Simulation summary

According to DFT-r2SCAN, Na2LiN9 in C2/m has a hole mass (harmonic mean over directions) of 2.195 m_e, a highest zone-centre vibration of the computed cell of 2199 cm⁻¹ and an energy of mixing from NaN3 and LiN3 in the R-3m structure of 6.369 meV/atom.
At the DFT-r2SCAN level, CsCu3S2 in P-3m1 shows a volume of 27.3 Å³ per atom.